Calculated properties

Crystal, Space group, Theory, DOS at the Fermi level [per eV per atom]
NbW2Mo, F-43m, r2SCAN meta-GGA, 0.45